Simulation summary

| Crystal | Space group | Method | Static εr | experimental value |
|---|---|---|---|---|
| BaYCuTe2S | #63 | r2SCAN and r2SCAN+rVV10 | 14.5 | - |
| C2H6MnO6P2 | #2 | r2SCAN+rVV10 and HSE06 | 5.4 | - |
| ordered W0.75Mo0.25Te0.5Se1.5 | #187 | r2SCAN and r2SCAN+rVV10 | 13.4 | - |
| ilmenite-type lithium tantalate | - | r²SCAN | 19.3 | LiTaO3 (R3c): static permittivity = 47 (298 K) |
| Ag2HgSiSe2S2 | C2 | r²SCAN | 14.0 | - |
| Mn4Nb2O9 | P-3c1 | r2SCAN+U and HSE06 | 17.9 | static permittivity = 16 (ordered corundum-type, ceramic, at microwave frequencies) |
| barium indate | #12 | r²SCAN | 15.1 | - |
| W2MoTe4Se2 | #156 | r2SCAN and r2SCAN+rVV10 | 14.0 | - |
| CsLi2Cl3 | Pbcn | r2SCAN and r2SCAN+rVV10 | 6.0 | - |
| MoOF4 | P21/c | r2SCAN and r2SCAN+rVV10 | 4.6 | - |
| MgGeSb2 | #122 | r2SCAN and r2SCAN+rVV10 | 14.4 | - |
| PtSnO4 | #10 | r²SCAN | 11.2 | - |